First-principles data

r2SCAN predicts that AuCNS (space group R3m) has a cell volume per atom of 21.0 Å³ per atom.